Relaxed structures from a DFT study of interstitial Ta in MgZn3Se4 (P-43m)

They can include metastable forms and reference structures, such as a clean host or a free molecule. Learned potentials proposed many of the starting structures, and made any amorphous part.

A periodic cell (Mg12Se48TaZn36, charge +4, net moment 1 μB), relaxed in r2SCAN:
97
Lattice="5.7376 11.4751 5.7376 5.7376 5.7376 -11.4751 -5.7376 11.4751 -5.7376" pbc="T T T"
Zn 2.856 22.887 -14.326
Se 1.449 15.776 -12.98
Se 4.252 24.393 -12.941
Zn 2.569 14.025 -11.829
Mg -0.035 17.186 -11.46
Zn 2.853 20.057 -11.498
Zn 2.889 8.598 -11.441
Se 4.285 9.985 -10.002
Se 1.482 12.935 -10.002
Se -1.484 15.72 -10.009
Se 4.338 15.888 -9.952
Se 1.427 18.704 -10.012
Se 4.237 21.464 -10.012
Se 7.193 24.415 -10.005
Zn 5.743 8.565 -8.612
Zn 2.878 11.42 -8.621
Zn -2.855 11.487 -8.555
Zn 5.744 14.146 -8.593
Zn -0.068 14.309 -8.637
Zn 2.556 17.21 -8.554
Ta 5.736 17.398 -8.603
Zn 5.73 20.295 -8.588
Zn 5.728 25.809 -8.608
Zn 2.874 5.725 -8.525
Zn 0.014 8.6 -8.534
Zn 2.887 22.941 -8.533
Se 4.29 7.195 -7.198
Se 1.484 10.013 -7.198
Se 7.195 9.972 -7.209
Se -1.465 12.936 -7.191
Se 4.244 12.927 -7.194
Se 1.42 15.66 -7.175
Se 7.136 15.89 -7.248
Se 1.461 21.456 -7.199
Se 7.242 21.478 -7.188
Se 4.284 24.412 -7.194
Se 4.205 18.587 -7.079
Zn 2.877 8.587 -5.762
Mg 5.744 11.438 -5.758
Zn -2.875 14.337 -5.751
Mg 0.021 5.728 -5.739
Mg -0.009 11.453 -5.746
Zn 2.846 14.29 -5.697
Mg -0.042 17.193 -5.748
Mg 5.724 22.934 -5.725
Zn 2.865 25.788 -5.721
Zn 8.909 14.035 -5.395
Mg 5.716 17.188 -5.373
Zn 2.611 20.326 -5.43
Se 1.491 7.181 -4.305
Se -1.475 9.978 -4.298
Se 4.273 9.996 -4.296
Se -4.279 12.938 -4.301
Se 1.446 12.909 -4.265
Se -1.489 15.745 -4.281
Se 7.185 12.884 -4.229
Se 4.221 15.645 -4.18
Se 10.021 15.781 -4.24
Se 1.439 18.622 -4.238
Se 7.256 18.712 -4.197
Se 4.3 21.485 -4.212
Zn 0.003 8.565 -2.975
Zn -2.883 11.453 -2.965
Zn 0.077 2.872 -2.883
Zn 2.862 5.723 -2.889
Zn 5.682 8.618 -2.864
Zn 2.871 11.441 -2.919
Zn -0.015 14.342 -2.932
Zn 5.777 14.311 -2.805
Zn 2.881 17.218 -2.828
Zn 0.035 20.055 -2.807
Se 1.482 4.272 -1.475
Se -1.428 7.16 -1.518
Se 4.268 7.18 -1.487
Se 1.51 9.909 -1.549
Se 4.28 12.874 -1.48
Se -1.523 12.969 -1.547
Se 1.426 15.741 -1.495
Se 4.274 18.658 -1.456
Se 1.487 21.458 -1.467
Se 7.212 15.713 -1.445
Mg 0.017 11.456 -0.355
Zn 3.124 14.585 -0.277
Mg 0.003 5.693 0.001
Zn 2.879 8.549 -0.034
Mg 5.756 11.467 0.024
Mg 0.012 17.198 0.014
Zn 2.868 20.053 -0.006
Mg 0.034 22.926 -0.018
Se 1.533 12.855 1.359
Se 1.487 7.182 1.463
Se 4.312 9.916 1.452
Se 7.225 12.911 1.48
Se 4.286 15.723 1.473
Zn 3.186 11.48 2.833
Zn 2.868 17.211 2.816
Se 4.312 12.978 4.282

A periodic cell (Mg12Se48TaZn36, charge +5), relaxed in r2SCAN with forces of up to 0.13 eV/Å left:
97
Lattice="5.7376 11.4751 5.7376 5.7376 5.7376 -11.4751 -5.7376 11.4751 -5.7376" pbc="T T T"
Se 1.451 18.682 -15.748
Zn 2.78 17.124 -14.414
Se 1.442 15.715 -12.96
Se 4.233 18.654 -12.974
Se 4.346 13.078 -12.861
Se 4.273 24.337 -12.93
Ta 4.447 21.969 -12.748
Mg 5.708 11.445 -11.5
Mg -0.036 11.499 -11.454
Mg -0.052 17.162 -11.513
Mg 5.725 17.182 -11.481
Zn 2.892 8.616 -11.436
Zn 2.822 14.39 -11.422
Zn 2.773 19.822 -11.398
Se 4.243 21.603 -10.29
Se 7.082 13.104 -10.127
Se 7.131 24.344 -10.072
Se 4.258 10.043 -9.986
Se 1.452 12.951 -10.006
Se -1.491 15.735 -10.011
Se 4.241 15.792 -9.984
Se 1.39 18.611 -9.95
Se 7.184 18.738 -10.014
Zn 5.659 8.541 -8.699
Zn 2.883 5.797 -8.606
Zn 0.002 8.616 -8.62
Zn -2.875 11.535 -8.587
Zn 2.816 11.491 -8.591
Zn -0.023 14.349 -8.627
Zn 5.644 14.386 -8.574
Zn 2.821 17.158 -8.566
Zn 5.729 25.777 -8.612
Zn 8.66 17.198 -8.539
Zn 2.727 23.151 -8.521
Zn 5.934 19.793 -8.202
Se 1.508 21.472 -7.276
Se 7.231 21.575 -7.264
Se 4.281 7.245 -7.196
Se 1.456 9.998 -7.219
Se 7.394 10.03 -7.222
Se 4.27 12.926 -7.207
Se -1.473 12.985 -7.18
Se 1.424 15.724 -7.176
Se 7.192 15.752 -7.215
Se 9.99 18.733 -7.214
Se 4.258 24.432 -7.204
Se 4.204 18.64 -7.135
Mg 0.01 5.764 -5.773
Mg -0.05 11.423 -5.781
Mg 5.745 11.468 -5.756
Zn -2.973 14.286 -5.793
Zn 2.876 14.352 -5.779
Mg 11.441 17.235 -5.76
Zn 2.841 2.883 -5.727
Zn 2.835 8.612 -5.747
Mg -0.024 17.203 -5.726
Mg 5.718 17.175 -5.664
Zn 2.9 20.192 -5.719
Zn 8.46 14.529 -5.556
Se 1.456 7.215 -4.277
Se -1.501 9.983 -4.284
Se 4.295 9.987 -4.31
Se 1.518 12.869 -4.345
Se 7.134 12.991 -4.287
Se 10.032 15.763 -4.252
Se 1.444 18.727 -4.334
Se 7.199 18.701 -4.288
Se 4.187 15.736 -4.221
Se 4.261 21.521 -4.23
Se -1.488 15.765 -4.079
Zn 0.072 14.083 -2.962
Zn 2.936 17.406 -2.997
Zn 0.176 20.266 -3.008
Zn 2.876 5.757 -2.915
Zn 5.691 8.617 -2.857
Zn 0.04 8.659 -2.907
Zn 2.905 11.422 -2.914
Zn 0.031 2.881 -2.843
Zn -2.787 6.084 -2.79
Zn 5.747 14.455 -2.834
Se 1.481 4.304 -1.475
Se 4.263 7.189 -1.463
Se 1.486 10.058 -1.491
Se 4.337 12.897 -1.533
Se 7.235 15.784 -1.473
Se 1.175 15.853 -1.487
Se 4.252 18.697 -1.472
Se 1.473 21.508 -1.439
Zn 2.896 8.65 -0.089
Mg 5.801 11.436 -0.008
Zn 2.843 20.048 0.001
Zn 3.248 14.041 0.187
Mg 1.234 16.035 1.236
Se 4.25 10.014 1.466
Se 7.179 12.962 1.466
Se 4.198 15.828 1.487
Zn 2.634 5.955 2.631

A periodic cell (Mg6Se24TaZn18, charge +5), relaxed in r2SCAN:
49
Lattice="-5.7376 -5.7376 5.7376 -5.7376 5.7376 5.7376 -5.7376 0 -11.4751" pbc="T T T"
Se -7.24 -1.436 -9.96
Se -7.312 1.421 -7.171
Zn -8.623 -2.85 -6.152
Mg -5.594 0.166 -5.904
Zn -8.693 2.897 -5.779
Se -10.01 -4.258 -4.257
Se -7.224 -1.481 -4.252
Se -10.079 1.518 -4.319
Se -4.335 1.417 -4.176
Zn -11.923 -2.862 -2.894
Ta -8.619 -2.866 -2.866
Zn -8.617 0.415 -2.869
Zn -11.525 2.898 -2.921
Zn -2.82 0.006 -2.819
Se -7.241 -4.264 -1.47
Se -10.014 -1.482 -1.479
Se -12.916 1.422 -1.545
Se -4.217 -1.417 -1.397
Se -7.164 1.51 -1.406
Se -10.056 4.178 -1.419
Mg -5.711 0.019 0.036
Zn -8.543 2.899 0.043
Mg -11.645 0.163 0.176
Zn -8.623 -2.864 0.425
Se -12.93 -1.558 1.429
Se -9.916 1.415 1.439
Se -7.166 -1.412 1.514
Se -4.298 1.52 1.461
Se -7.238 4.287 1.506
Zn -2.959 0.026 2.793
Zn -5.75 -2.877 2.876
Zn -11.474 -2.841 2.936
Zn -14.37 -0.372 2.866
Zn -11.048 2.858 2.902
Zn -5.749 2.862 2.874
Zn -8.545 0.005 2.956
Se -10.008 -1.445 4.233
Se -4.337 -1.404 4.228
Se -7.229 -4.202 4.263
Se -7.212 1.519 4.279
Mg -5.978 5.542 5.515
Zn -8.672 -2.884 5.708
Mg -5.793 0.025 5.709
Zn -8.571 2.86 5.773
Mg -11.257 -0.199 5.971
Se -7.291 -1.413 7.136
Se -10.014 1.542 7.217
Zn -8.68 0.022 8.558
Se -9.999 -1.444 9.973

A periodic cell (Mg6Se24TaZn18, net moment 1 μB), relaxed in r2SCAN:
49
Lattice="-5.7376 -5.7376 5.7376 -5.7376 5.7376 5.7376 -5.7376 0 -11.4751" pbc="T T T"
Se -7.318 1.396 -7.269
Zn -8.716 -3.026 -6.212
Mg -5.693 0.065 -5.873
Mg -11.327 0.008 -5.711
Zn -8.666 2.781 -5.732
Se -7.313 -1.603 -4.924
Se -9.966 -4.232 -4.278
Se -9.828 1.342 -4.168
Se -4.33 1.408 -4.197
Se -12.823 4.242 -4.237
Zn -11.74 -2.937 -2.952
Zn -2.748 0.076 -2.858
Zn -11.405 2.708 -2.946
Ta -8.241 -2.462 -2.804
Zn -5.773 -2.204 -2.381
Zn -7.923 -0.001 -2.4
Se -12.931 1.28 -1.65
Se -15.729 -1.473 -1.466
Se -10.083 4.149 -1.475
Se -10.302 -1.647 -1.444
Se -3.933 -1.28 -1.239
Se -7.047 1.849 -1.243
Mg -5.733 0.047 -0.029
Zn -8.718 -2.892 0.072
Mg -11.433 0.159 0.082
Zn -8.704 2.973 0.184
Se -12.928 -1.485 1.354
Se -7.284 -1.424 1.376
Se -4.243 1.504 1.449
Se -7.152 4.346 1.504
Se -10.086 1.633 1.645
Zn -5.806 -2.844 2.691
Zn -11.439 -2.741 2.822
Zn -14.433 -0.287 2.808
Zn -2.893 -0.069 2.767
Zn -8.582 0.116 2.823
Zn -5.704 2.886 2.861
Se -4.387 -1.478 4.072
Se -7.129 -4.191 4.241
Se -9.951 -1.388 4.192
Se -13.209 1.209 4.298
Se -7.096 1.448 4.27
Zn -8.65 -2.876 5.642
Mg -11.439 -0.002 5.686
Zn -8.423 2.812 5.785
Se -7.229 -1.478 7.053
Se -9.995 1.478 7.13
Zn -8.652 -0.116 8.478
Mg -11.472 0.006 11.441

A periodic cell (Mg6Se24TaZn18, net moment 1 μB), relaxed in r2SCAN with forces of up to 0.16 eV/Å left:
49
Lattice="-5.7376 -5.7376 5.7376 -5.7376 5.7376 5.7376 -5.7376 0 -11.4751" pbc="T T T"
Se -7.233 -1.493 -9.942
Se -7.466 1.351 -7.042
Zn -8.497 -2.806 -5.981
Mg -5.772 -0.003 -5.767
Mg -11.512 -0.105 -5.659
Zn -8.698 2.934 -5.655
Se -10.071 -4.368 -5.009
Se -10.036 1.437 -4.263
Se -12.963 -1.57 -4.183
Se -7.233 -1.531 -4.178
Ta -9.131 -3.374 -3.028
Zn -2.9 0.068 -2.938
Zn -11.492 2.779 -2.881
Zn -8.552 0.172 -2.815
Zn -11.641 -3.204 -2.687
Se -12.918 1.367 -1.551
Se -7.063 -4.039 -1.364
Se -4.149 -1.408 -1.435
Se -9.82 -1.307 -1.359
Se -7.116 1.53 -1.438
Se -10.141 4.023 -1.286
Mg -5.751 -0.055 -0.016
Zn -8.553 -2.789 0.141
Mg -11.556 -0.054 0.057
Zn -8.583 2.761 0.089
Se -10.06 -4.238 1.422
Se -4.31 1.461 1.404
Se -10.003 1.385 1.514
Se -7.241 4.252 1.488
Se -13.046 -1.45 1.564
Se -7.159 -1.422 1.577
Zn -11.473 -2.808 2.843
Zn -2.968 0.022 2.813
Zn -5.768 2.783 2.844
Zn -5.708 -2.892 2.901
Zn -11.263 2.91 2.922
Zn -8.587 0.005 2.957
Zn -14.694 -0.137 3.074
Se -7.298 -4.216 4.204
Se -4.29 -1.424 4.224
Se -4.324 4.185 4.205
Se -10.026 -1.445 4.284
Se -7.192 1.448 4.347
Mg -6.008 5.535 5.499
Mg -11.531 -0.024 5.74
Zn -8.633 -2.834 5.758
Zn -8.606 2.835 5.8
Se -10.045 1.438 7.208
Zn -8.663 -0.068 8.568

A periodic cell (Mg6Se24TaZn18, net moment 1 μB), relaxed in r2SCAN with forces of up to 0.19 eV/Å left:
49
Lattice="-5.7376 -5.7376 5.7376 -5.7376 5.7376 5.7376 -5.7376 0 -11.4751" pbc="T T T"
Se -7.239 1.526 -7.223
Zn -8.764 -2.804 -5.889
Mg -5.794 0.024 -5.78
Mg -11.427 -0.007 -5.701
Zn -8.632 2.891 -5.736
Se -10.029 -5.037 -4.518
Se -9.962 1.483 -4.234
Se -12.974 4.22 -4.224
Se -7.068 -1.361 -4.034
Ta -9.12 -3.144 -3.382
Zn -11.636 -2.831 -3.091
Zn -2.836 0.086 -2.893
Zn -11.438 2.87 -2.859
Zn -8.482 0.194 -2.76
Se -7.204 -4.122 -1.502
Se -12.957 1.508 -1.511
Se -4.103 -1.401 -1.398
Se -9.82 -1.332 -1.382
Se -7.098 1.613 -1.392
Se -10.002 4.217 -1.369
Mg -11.512 0.038 -0.031
Mg -5.708 0.003 -0.034
Zn -8.569 -2.771 0.129
Zn -8.584 2.875 0.086
Se -9.99 -4.274 1.419
Se -4.244 1.503 1.377
Se -12.859 -1.528 1.452
Se -7.165 -1.376 1.507
Se -9.994 1.463 1.484
Se -7.193 4.317 1.485
Zn -11.386 -2.865 2.834
Zn -2.843 0.097 2.797
Zn -5.714 2.825 2.792
Zn -5.722 -2.791 2.85
Zn -14.282 -0.204 2.94
Zn -8.564 0.068 2.902
Zn -11.241 2.963 2.936
Se -4.285 -1.332 4.138
Se -7.229 -4.151 4.233
Se -10.03 -1.377 4.214
Se -4.277 4.208 4.173
Se -7.151 1.496 4.286
Mg -6.029 5.489 5.457
Zn -8.669 -2.764 5.687
Mg -11.522 0.032 5.697
Zn -8.566 2.818 5.789
Se -7.358 -1.332 7.14
Se -10.086 1.506 7.18
Zn -8.691 0.082 8.609

A periodic cell (Mg12Se48TaZn36, charge +4, net moment 1 μB), relaxed in r2SCAN:
97
Lattice="5.7376 11.4751 5.7376 5.7376 5.7376 -11.4751 -5.7376 11.4751 -5.7376" pbc="T T T"
Zn 0.057 14.309 -14.311
Se 4.269 12.899 -12.941
Se 1.494 15.741 -12.945
Zn 2.861 20.045 -11.555
Zn 2.845 14.296 -11.523
Mg -0.015 17.19 -11.502
Zn -2.84 14.329 -11.438
Zn 3.091 8.801 -11.288
Se 4.208 21.541 -10.115
Se 1.488 12.918 -10.024
Se -1.437 15.726 -9.993
Se 4.288 15.722 -9.995
Se 1.442 18.716 -10.047
Se 7.234 18.664 -9.957
Se 7.214 24.37 -9.997
Se 4.397 10.104 -9.877
Zn 5.769 14.195 -8.772
Zn 2.724 17.184 -8.789
Zn 5.609 20.172 -8.836
Zn 5.833 8.536 -8.579
Zn -2.856 11.502 -8.564
Zn 2.853 11.539 -8.562
Zn 0.021 14.311 -8.626
Zn 2.884 22.979 -8.588
Zn 3.013 5.546 -8.478
Zn -0.119 8.68 -8.527
Se 4.256 7.203 -7.237
Se 1.513 9.959 -7.245
Se 7.224 10.01 -7.222
Se -1.422 12.942 -7.2
Se 1.585 15.714 -7.173
Se 7.213 15.902 -7.18
Se 4.469 18.639 -7.182
Se 9.875 18.631 -7.206
Se 7.202 21.314 -7.209
Se 1.532 21.423 -7.249
Se 4.294 24.405 -7.196
Se 4.301 13.034 -7.15
Mg 4.56 16.007 -6.826
Ta 7.084 18.514 -6.832
Mg -0.014 11.388 -5.777
Mg 0.037 5.734 -5.737
Zn 2.862 8.564 -5.709
Mg 5.757 11.449 -5.733
Zn -2.841 14.316 -5.734
Zn 8.681 14.29 -5.661
Mg 0.025 17.183 -5.749
Zn 2.853 20.118 -5.67
Mg 5.739 22.92 -5.74
Zn 2.779 14.229 -5.462
Se 7.171 18.611 -4.418
Se 1.481 7.178 -4.25
Se -1.46 9.957 -4.274
Se 4.265 9.993 -4.287
Se -4.251 12.911 -4.295
Se 7.218 12.936 -4.287
Se -1.439 15.717 -4.282
Se 4.319 15.744 -4.306
Se 10.06 15.708 -4.269
Se 1.508 18.642 -4.294
Se 4.269 21.493 -4.267
Se 1.385 12.813 -4.206
Zn 2.872 5.696 -2.873
Zn 0.003 8.579 -2.877
Zn 5.702 8.607 -2.865
Zn -2.843 11.437 -2.896
Zn -0.023 14.32 -2.858
Zn 5.749 14.312 -2.897
Zn -2.8 17.166 -2.857
Zn 2.892 17.181 -2.907
Zn 0.093 20.052 -2.858
Zn 2.878 11.412 -2.842
Se 1.475 4.21 -1.471
Se 4.295 7.15 -1.495
Se 1.471 9.965 -1.453
Se -1.46 12.903 -1.469
Se 4.285 12.908 -1.491
Se 1.486 15.715 -1.502
Se 7.202 15.696 -1.464
Se 4.279 18.634 -1.482
Se -1.464 18.72 -1.498
Se 1.502 21.468 -1.463
Zn 2.906 8.564 -0.077
Mg 5.82 11.47 -0.072
Zn 2.932 14.364 -0.079
Mg 0.038 17.232 -0.07
Mg 0.065 5.738 -0.041
Mg 0.019 11.452 -0.017
Zn 2.882 20.043 0.013
Mg 0.019 22.912 -0.003
Se 1.563 7.172 1.447
Se 4.39 9.913 1.364
Se 4.284 15.708 1.442
Se 7.21 12.913 1.48
Zn 3.009 11.302 2.631
Zn 5.778 14.367 2.802
Zn 2.942 17.202 2.799

A periodic cell (Mg6Se24TaZn18, charge +4, net moment 1 μB), relaxed in r2SCAN:
49
Lattice="-5.7376 -5.7376 5.7376 -5.7376 5.7376 5.7376 -5.7376 0 -11.4751" pbc="T T T"
Se -7.217 1.483 -7.247
Mg -5.659 0.096 -5.773
Zn -8.534 2.878 -5.71
Zn -8.413 -2.657 -5.508
Se -9.975 -4.292 -4.48
Se -10.008 1.494 -4.32
Se -7.087 -1.311 -4.199
Zn -14.15 -0.305 -3.051
Zn -2.889 -0.073 -2.962
Zn -11.468 -2.887 -2.885
Zn -8.61 0.076 -2.855
Zn -11.404 2.905 -2.916
Se -10.022 -1.465 -1.576
Se -7.222 -4.24 -1.533
Se -4.257 -1.446 -1.467
Se -13.072 1.46 -1.481
Se -7.214 1.523 -1.497
Se -10.023 4.304 -1.523
Zn -8.661 -2.88 -0.094
Mg -5.718 0.085 -0.066
Zn -8.635 2.873 -0.057
Mg -11.441 -0.057 -0.014
Se -7.335 -1.323 1.302
Se -12.899 -1.483 1.439
Se -10.059 1.52 1.397
Se -7.228 4.27 1.405
Se -9.944 -4.226 1.487
Se -4.26 1.498 1.476
Se -1.611 -1.598 1.569
Zn -6.09 -2.649 2.701
Zn -8.697 0.073 2.81
Zn -2.858 0.06 2.836
Zn -5.823 2.883 2.771
Zn -11.453 -2.875 2.863
Zn -14.248 -0.08 2.852
Zn -11.444 2.87 2.868
Se -4.275 -1.594 4.239
Se -9.973 -1.452 4.239
Se -7.22 1.478 4.219
Se -7.058 -4.3 4.251
Mg -11.549 -0.045 5.641
Zn -8.583 2.903 5.623
Zn -8.659 -2.865 5.698
Mg -5.726 0.068 5.675
Mg -5.907 5.503 5.897
Se -7.079 -1.57 7.037
Se -10.076 1.452 7.331
Ta -9.981 1.475 9.914
Se -10.011 -1.365 9.971

A periodic cell (Mg6Se24TaZn18, charge +4, net moment 1 μB), relaxed in r2SCAN with forces of up to 0.11 eV/Å left:
49
Lattice="-5.7376 -5.7376 5.7376 -5.7376 5.7376 5.7376 -5.7376 0 -11.4751" pbc="T T T"
Se -7.2 1.411 -7.227
Zn -8.667 -2.82 -5.78
Mg -5.757 -0.038 -5.772
Zn -8.63 2.75 -5.828
Mg -11.405 -0.021 -5.7
Se -9.968 -4.242 -4.257
Se -7.221 -1.491 -4.277
Se -12.906 -1.463 -4.247
Se -9.966 1.475 -4.226
Zn -11.518 -2.948 -2.872
Zn -8.635 -0.06 -2.895
Zn -11.481 2.926 -2.948
Zn -2.741 -0.095 -2.809
Zn -6.051 2.54 -2.827
Se -4.266 -1.516 -1.556
Se -13.066 1.613 -1.624
Se -15.673 -1.449 -1.452
Se -9.983 4.238 -1.479
Se -10.041 -1.511 -1.291
Se -7.295 1.288 -1.347
Zn -8.405 -3.06 -0.268
Mg -11.713 0.192 -0.219
Mg -5.644 -0.077 0.006
Mg -17.152 0.003 0.008
Zn -8.598 2.874 -0.028
Se -9.942 -4.204 1.443
Se -12.802 -1.508 1.43
Se -1.462 -1.423 1.42
Se -10.004 1.289 1.431
Se -7.193 4.199 1.45
Se -7.292 -1.553 1.459
Se -4.274 1.466 1.458
Ta -10.007 -1.522 1.591
Zn -14.398 -0.017 2.849
Zn -2.863 -0.032 2.838
Zn -11.49 2.87 2.809
Zn -5.657 -2.995 2.904
Zn -8.289 0.278 2.939
Zn -5.638 2.916 2.879
Se -9.934 -1.502 4.07
Se -12.815 1.321 4.141
Se -4.312 -1.454 4.204
Se -7.178 -4.303 4.254
Se -7.069 1.587 4.379
Mg -11.465 -0.067 5.76
Zn -8.613 2.928 5.758
Zn -8.407 -3.039 5.89
Se -10.012 1.447 7.121
Zn -8.635 -0.006 8.552

A periodic cell (Mg6Se24TaZn18, charge +5), relaxed in HSE06 with forces of up to 0.25 eV/Å left:
49
Lattice="-5.7376 -5.7376 5.7376 -5.7376 5.7376 5.7376 -5.7376 0 -11.4751" pbc="T T T"
Se -7.2 1.395 -7.247
Zn -8.607 -2.55 -5.742
Mg -5.73 0.014 -5.712
Zn -8.616 2.558 -5.742
Se -9.975 -4.352 -4.342
Se -7.143 -1.462 -4.25
Se -10.025 1.394 -4.233
Zn -11.181 3.179 -3.162
Zn -8.509 -0.004 -2.866
Zn -2.901 -0.021 -2.88
Zn -11.777 -2.558 -2.578
Zn -5.388 2.563 -2.574
Se -9.899 -1.551 -1.54
Se -4.283 -1.427 -1.471
Se -7.203 1.484 -1.47
Se -7.13 -4.206 -1.446
Se -15.733 -1.4 -1.389
Se -12.972 1.384 -1.396
Se -10.001 4.263 -1.411
Ta -14.343 0.004 -0.002
Mg -11.062 -0.019 0.006
Mg -5.741 -0.009 -0.004
Mg -0.42 0.002 0.006
Zn -8.54 2.872 0.028
Zn -8.527 -2.877 0.063
Se -9.976 -4.285 1.411
Se -12.975 -1.405 1.384
Se -7.21 4.33 1.448
Se -1.58 -1.549 1.535
Se -7.194 -1.43 1.465
Se -9.928 1.521 1.511
Se -4.274 1.481 1.455
Zn -6.085 2.562 2.561
Zn -5.807 -2.855 2.849
Zn -8.572 -0.018 2.87
Zn -2.974 -0.003 2.858
Zn -11.403 2.884 2.876
Zn -14.298 0.034 3.199
Se -7.286 -4.215 4.215
Se -4.336 -1.462 4.244
Se -10.004 -1.405 4.278
Se -7.234 1.454 4.318
Zn -8.675 -2.865 5.697
Mg -11.474 0.004 5.735
Mg -5.755 0.008 5.706
Zn -8.683 2.864 5.664
Se -7.222 -1.475 7.145
Se -10.078 1.532 7.174
Zn -8.654 0.038 8.278

A periodic cell (Mg6Se24TaZn18, charge +4, net moment 1 μB), relaxed in HSE06 with forces of up to 0.14 eV/Å left:
49
Lattice="-5.7376 -5.7376 5.7376 -5.7376 5.7376 5.7376 -5.7376 0 -11.4751" pbc="T T T"
Se -7.166 -1.372 -9.983
Zn -8.592 0.056 -8.607
Se -7.209 1.549 -7.249
Zn -8.857 -3.085 -6.048
Mg -5.716 0.054 -5.994
Zn -8.594 2.911 -5.783
Mg -11.423 -5.695 -5.711
Se -9.98 -4.195 -4.254
Se -10.038 1.558 -4.34
Se -7.164 -1.391 -4.234
Zn -11.524 -2.816 -2.946
Zn -14.328 0 -2.868
Zn -8.898 0.065 -2.913
Ta -5.723 0.07 -2.867
Zn -11.475 2.92 -2.891
Zn -2.557 0.068 -2.819
Se -10.068 -1.434 -1.477
Se -4.291 -1.39 -1.496
Se -12.899 1.499 -1.516
Se -7.191 1.506 -1.5
Se -9.937 4.282 -1.524
Se -7.206 -4.283 -1.444
Se -15.716 -1.394 -1.439
Zn -8.375 -2.576 -0.247
Mg -11.507 0.057 -0.019
Mg -5.737 0.056 0.262
Zn -8.809 3.161 0.253
Se -12.955 -1.406 1.424
Se -9.992 -4.24 1.497
Se -7.253 -1.456 1.532
Se -9.984 1.457 1.453
Se -4.238 1.55 1.514
Se -7.12 4.306 1.488
Zn -14.325 0.053 2.806
Zn -5.711 -2.814 2.895
Zn -11.453 -2.531 2.869
Zn -8.6 0.057 2.937
Zn -11.466 2.675 2.872
Zn -5.658 2.924 2.95
Se -4.278 -1.372 4.249
Se -7.148 -4.179 4.343
Se -9.966 -1.401 4.325
Se -7.201 1.544 4.258
Mg -5.76 0.041 5.714
Zn -8.588 -2.826 5.788
Mg -11.418 0.059 5.766
Zn -8.325 2.652 6.052
Se -7.202 -1.394 7.181
Se -10.022 1.501 7.259

A periodic cell (Mg6Se24TaZn18, charge +3, net moment 2 μB), relaxed in HSE06:
49
Lattice="-5.7376 -5.7376 5.7376 -5.7376 5.7376 5.7376 -5.7376 0 -11.4751" pbc="T T T"
Se -7.215 -1.454 -9.927
Se -7.219 1.511 -7.173
Zn -8.782 -2.626 -5.934
Zn -8.67 2.915 -5.765
Mg -5.779 0.085 -5.682
Se -9.921 -4.287 -4.253
Se -10.026 1.514 -4.251
Se -7.217 -1.505 -4.242
Se -12.945 -1.415 -4.244
Zn -11.544 -2.839 -2.868
Zn -8.629 0.084 -2.861
Zn -2.827 0.095 -2.834
Zn -11.522 2.858 -2.847
Zn -5.509 -2.609 -2.707
Se -9.887 -1.578 -1.598
Se -7.237 1.52 -1.469
Se -4.179 -1.314 -1.318
Se -12.983 1.436 -1.288
Se -10.163 4.184 -1.304
Mg -11.314 -0.226 -0.18
Zn -8.612 -2.854 0.041
Mg -5.783 0.096 0.057
Zn -8.603 2.874 0.052
Se -10.021 -4.229 1.493
Se -7.244 -1.433 1.451
Se -12.959 -1.331 1.484
Se -10.192 1.447 1.479
Ta -12.977 1.48 1.506
Se -4.291 1.536 1.486
Se -7.266 4.306 1.485
Zn -2.884 0.088 2.849
Zn -5.801 -2.857 2.856
Zn -11.447 -2.821 2.926
Zn -8.636 -0.051 2.926
Zn -5.787 2.89 2.867
Zn -14.559 -0.261 3.055
Se -4.405 -1.314 4.192
Se -12.931 1.455 4.168
Se -7.29 1.513 4.237
Se -7.181 -4.219 4.335
Se -10.023 -1.455 4.32
Se -4.333 4.276 4.287
Zn -8.609 -2.842 5.777
Mg -11.462 -0.019 5.786
Mg -5.825 0.108 5.753
Zn -8.587 2.864 5.811
Mg -5.775 5.704 5.752
Se -10.027 1.494 7.245
Zn -8.701 -0.052 8.615

A periodic cell (Mg6Se24TaZn18, charge +2, net moment 3 μB), relaxed in HSE06:
49
Lattice="-5.7376 -5.7376 5.7376 -5.7376 5.7376 5.7376 -5.7376 0 -11.4751" pbc="T T T"
Se -7.211 -1.452 -9.937
Se -7.224 1.512 -7.168
Zn -8.808 -2.684 -5.905
Mg -5.77 0.064 -5.698
Zn -8.654 2.928 -5.745
Se -9.988 -4.275 -4.264
Se -7.212 -1.493 -4.262
Se -12.955 -1.42 -4.236
Se -10.019 1.513 -4.25
Zn -11.529 -2.855 -2.872
Zn -8.61 0.059 -2.877
Zn -2.847 0.08 -2.848
Zn -11.52 2.852 -2.835
Zn -5.561 -2.681 -2.679
Se -9.896 -1.568 -1.587
Se -7.19 -4.274 -1.487
Se -7.234 1.516 -1.472
Se -4.198 -1.337 -1.338
Se -12.974 1.443 -1.334
Se -10.124 4.207 -1.344
Mg -11.303 -0.175 -0.18
Zn -8.61 -2.87 0.035
Mg -0.036 -0.016 0.01
Mg -5.786 0.082 0.049
Zn -8.62 2.864 0.047
Se -10.036 -4.23 1.494
Se -7.256 -1.427 1.461
Se -12.941 -1.333 1.462
Se -10.143 1.447 1.477
Ta -12.963 1.491 1.488
Se -4.293 1.526 1.486
Se -7.26 4.293 1.487
Zn -11.468 -2.807 2.91
Zn -5.804 -2.848 2.854
Zn -8.656 -0.021 2.92
Zn -2.876 0.08 2.856
Zn -5.787 2.884 2.878
Zn -14.521 -0.162 3.051
Se -4.393 -1.329 4.201
Se -7.199 -4.224 4.316
Se -10.027 -1.452 4.319
Se -7.278 1.504 4.263
Se -4.329 4.277 4.288
Zn -8.612 -2.84 5.774
Mg -11.466 -0.01 5.79
Mg -5.81 0.089 5.768
Zn -8.595 2.871 5.811
Se -10.028 1.493 7.252
Zn -8.678 -0.025 8.643
